We ran r²SCAN on the Fe-Rh compound Fe4Rh3 in R-3m, no. 166 and found that its mean atomic volume is 13.2 Å³/atom.

When the (11-20) surface of CsBiF6 in R-3 is calculated with HSE06, as a correction to r2SCAN+rVV10, the ionization energy (HSE06) is 11.24 eV and the E_vac − E_CBM (HSE06, most stable face) is 5.93 eV.

When Ba3La4O9 (barium lanthanum oxide) in R3, no. 146 is calculated with r²SCAN, the energy of the self-trapped hole level above the valence band maximum is 1.70 eV and the self-trapping energy E_ST of a hole is 0.557 eV.

When Sr3CuZn3 in C2/m is calculated with r²SCAN, the G is 10 GPa and the Young's modulus is 28 GPa.

When the (0001) facet of Ca3Cu2Pb2As4 (calcium copper lead arsenide) in P-3m1, no. 164 is calculated with RPBE (remark: on (0001), nearest to Pb), the E_a(O2(g) dissociative adsorption, RPBE) is 0.65 eV.

When the Mg-Rh-Sn compound Mg2Rh3Sn in Cmmm, no. 65 is calculated with r²SCAN, the enthalpy of formation is -0.62 eV atom⁻¹.

We ran r2SCAN+rVV10 on La4InTe3 (lanthanum indium telluride) in I4/mmm, no. 139 and found that its enthalpy of formation is -1.56 eV atom⁻¹.

When the point defect S_{i} in Ho-Ni-Al compound HoNi2Al5 in Immm, no. 71 is calculated with r²SCAN (remark: 4f moments left out), the binding energy for single-S insertion is 0.45 eV, the relaxation volume of one S interstitial is 16.7 Å^3 and the M_tot(host cell + one S atom) − M_tot(host cell) is 0.00 μB.

We ran r2SCAN+rVV10 on the (211) facet of Fe3Ni2N (iron nickel nitride) in P4_132, no. 213 and found that its surface energy σ is 2.42 J m-2.

When Mg3ZnTe4 in P-43m is calculated with r²SCAN, the enthalpy of formation is -0.92 eV atom⁻¹.

We ran r²SCAN on the (130) facet of Hf3Ge (hafnium germanide) in P4_2/n, no. 86 and found that its surface energy σ is 1.99 J m-2.

We ran r²SCAN on Ni5ZnGa2 in Cmmm and found that its total magnetic moment per atom is 0.00 μB per atom.